Within DFT-HSE06, AgAuPdCa [I4̄m2] is found to have an electronic density of states near the Fermi level (within about 0.2 eV) of 0.220 states/eV per atom and a mean carrier speed at the Fermi energy of 10.50 10⁵ m/s.